Simulation summary

crystal  case  method  remark  lower limit of log10 of the uptake rate on TiSi2(001) over that on SiO2 (250 °C)  lower limit of log10 of the uptake rate on TiSi2(001) over that on SiO2 (350 °C)  upper limit of log10 of the uptake rate on TiSi2(001) over that on SiO2 (250 °C)  upper limit of log10 of the uptake rate on TiSi2(001) over that on SiO2 (350 °C)
bare TiSi2(001) (C54 phase) vs OH-terminated amorphous SiO2 (4.1 groups/nm²)  initial uptake of tricarbonyl(trimethylenemethane)ruthenium after the inhibitor aniline (100 Pa; a full layer wherever it stays), precursor pressure at the surface 10 Pa  transition-state theory on r2SCAN+rVV10 (no better than guessing on published processes)  this method missed its lab check on sticking probabilities; first steps on ideal surfaces, not a film's selectivity; one patch of a glass that a learned potential made; the limits are for a further step that takes 1 s or no time; the reference surface relaxed to a lower form; the slab has a lower form; this approach missed its lab check on selectivity; uptake on TiSi2(001) is rough  -33.0  -27.7  -31.5  -24.5